Computed values

Si(OEt)4 adsorbed on aminated monoclinic HfO2(001), with 3.8 bridging NH2 and 3.8 bridging OH per nm², undissociated, 0.95 molecules/nm² / r²SCAN+rVV10 (remark: the surface is metastable, as it has a lower form) / net Bader charge on the adsorbate: 0.02 e / vacuum level shift on adsorption: -0.18 eV
NH2/Ge(100)-(2×1) with SH and H on opposite ends of each dimer and every SH on the same side of the row, undissociated, 0.78 molecules/nm² / r²SCAN+rVV10 (remark: at best metastable, as a reacted form is lower in r2SCAN+rVV10; a bond of the surface opens) / net Bader charge on the adsorbate: -0.47 e / vacuum level shift on adsorption: -0.18 eV / magnitude of the adsorbate's Hirshfeld spin moment: 0.03 μB